According to B3LYP-D4/C-PCM with no outer waters, WOCl2(OH)2(H2O)⁻ (aq) (spin-1/2, in a distorted octahedral environment) has a shortest W–Cl bond distance of 2.447 Å, a maximum W–Cl bond length of 2.460 Å, a bond distance between tungsten and the oxo oxygen of 1.721 Å, a W–OH bond length of 1.972 Å and a W–OH₂ distance of 2.428 Å.